When Sc8HfN6 in R-3 is calculated with r2SCAN, the bulk modulus B is 135 GPa.

When the Sr-Y-Mg compound SrY4Mg5 in #123 is calculated with r2SCAN, the bulk modulus B is 38 GPa.

We ran r2SCAN on As1 C1 Hf2 in #194 and found that its bulk modulus B is 181 GPa.

We ran r2SCAN on the dysprosium magnesium silicide Dy2MgSi2 in #127 and found that its bulk modulus B is 83 GPa.

We ran r2SCAN on the Mg-Tl compound Mg5Tl2 in #72 and found that its bulk modulus B is 43 GPa.

When the Ti-Sn compound Ti5Sn3 in #193 is calculated with r2SCAN, the bulk modulus B is 114 GPa.

When the Tm-Co-Be compound TmCo3Be2 in #191 is calculated with r2SCAN, the bulk modulus B is 137 GPa.

When TlICl4 in I4/mcm is calculated with r2SCAN, the bulk modulus B is 16 GPa.

When Ti3PdC2 in P63/mmc is calculated with r2SCAN, the bulk modulus B is 198 GPa.

When the titanium tantalum selenide TiTaSe4 in #10 is calculated with r2SCAN+D4, the bulk modulus B is 37 GPa.

We ran PBEsol on Cu2 S1 Sn1 Te2 in #44 and found that its bulk modulus B is 60 GPa.

When Ge3 Te4 in #12 is calculated with r2SCAN, the bulk modulus B is 17 GPa.